{"compound": "Au1 Cu1 Sc1", "space_group": "Cmcm", "system": "(130) slab", "method": "r2SCAN+rVV10", "surface energy [J/m2]": 1.5}
{"compound": "BaPd5", "space_group": "P6/mmm", "system": "(21-31) surface", "method": "r²SCAN", "surface energy [J/m2]": 1.3}
{"compound": "ordered Mg0.5Zn0.5Se", "space_group": "Pmn21", "system": "(100) slab", "method": "r2SCAN+rVV10", "surface energy [J/m2]": 0.6}
{"compound": "Zr4Pd2N", "space_group": "Fd-3m", "system": "(110) surface", "method": "r²SCAN", "surface energy [J/m2]": 2.0}
{"compound": "Dy2MgTiO6", "space_group": "Pm", "system": "(11-1) surface", "method": "r²SCAN", "surface energy [J/m2]": 1.0}
{"compound": "Fe3 Ir3 Rh2", "space_group": "P4/mmm", "system": "(104) slab", "method": "r²SCAN", "surface energy [J/m2]": 2.3}
{"compound": "hexagonal Sb2Te", "system": "(0001) slab", "method": "r2SCAN+D4", "surface energy [J/m2]": 0.2}
{"compound": "ordered Ba0.5Ca0.5Ir2", "space_group": "F-43m", "system": "(110) slab", "method": "r²SCAN", "surface energy [J/m2]": 1.3}
{"compound": "Al3 O6 Pt7", "space_group": "P-3m1", "system": "(01-11) slab", "method": "r²SCAN", "surface energy [J/m2]": 1.6}
{"compound": "Ag1 Cu2 Se4 V1", "space_group": "P-42m", "system": "(111) slab", "method": "r²SCAN", "remark": "may be polar", "surface energy [J/m2]": 0.5}
{"compound": "Bi3 In1 Pb3 Te8", "space_group": "R-3m", "system": "(11-20) slab", "method": "r2SCAN+rVV10", "surface energy [J/m2]": 0.3}
{"compound": "double perovskite Ca3WO6", "system": "(101) slab", "method": "r2SCAN+U", "remark": "perhaps lowered by a distortion", "surface energy [J/m2]": 1.1}
{"compound": "Cr1 Nb1 O4", "space_group": "P2/c", "system": "(011) slab", "method": "r2SCAN+U", "surface energy [J/m2]": 1.4}
{"compound": "Ba1 Ge1 Hg1 Te4", "space_group": "Ama2", "system": "(120) slab", "method": "r²SCAN", "remark": "perhaps lowered by a distortion", "surface energy [J/m2]": 0.3}
{"compound": "Bi1 Rb1 Sn1", "space_group": "C2221", "system": "(100) slab", "method": "r²SCAN", "surface energy [J/m2]": 0.2}
{"compound": "B7 V3", "space_group": "P6/m", "system": "(41-52) slab", "method": "r²SCAN", "surface energy [J/m2]": 2.8}
{"compound": "Au1 In1 Ti1", "space_group": "F-43m", "system": "(331) slab", "method": "r²SCAN", "remark": "may be polar", "surface energy [J/m2]": 1.5}
{"compound": "B1 Cu2 La1 S4", "space_group": "P3121", "system": "(10-10) slab", "method": "r²SCAN", "surface energy [J/m2]": 0.6}
{"compound": "Ca1 Pt4 Sn12", "space_group": "Im-3", "system": "(100) slab", "method": "r²SCAN", "surface energy [J/m2]": 0.7}
{"compound": "DyScSe3", "space_group": "Pnma", "system": "(121) surface", "method": "r²SCAN", "surface energy [J/m2]": 0.6}
{"compound": "L12 MgAl3", "system": "(110) slab", "method": "r²SCAN", "surface energy [J/m2]": 1.0}
{"compound": "Os2 Sc1 Ti1", "space_group": "Fm-3m", "system": "(100) slab", "method": "GGA-PBEsol", "surface energy [J/m2]": 3.0}
{"compound": "ordered Cs2Te1.5S1.5", "space_group": "P21/m", "system": "(10-1) slab", "method": "r2SCAN+rVV10", "surface energy [J/m2]": 0.3}
{"compound": "Li3Hg", "space_group": "Pm-3m", "system": "(100) surface", "method": "r²SCAN", "surface energy [J/m2]": 0.6}